Computed values

CdGe5Br12 in No. 12 by r2SCAN+rVV10 → field gradient Vzz (Cd) 0.45 ×10²¹ V/m², field gradient's asymmetry (Cd) 0.02